Computed values

- GaN in P63mc, cleavage through a sheet of B on Ga sites in the (10-10) plane, wurtzite structure, 1.51 B per nm² or 1 per 4 primitive cells of the plane, neutral cell, cut between atomic planes 1.84 Å apart, with Ga and N outermost on both sides: PBEsol on rescaled r2SCAN geometries (remark: not checked against measurements) change in relaxed work of separation per B atom (bulk-to-surface segregation energy, negative if embrittling) -1.59 eV, relaxed (W_sep − W_sep,pure)/W_sep,pure -10.8 %, energy per unit cross-sectional area to cleave into two relaxed surfaces 3.16 J/m²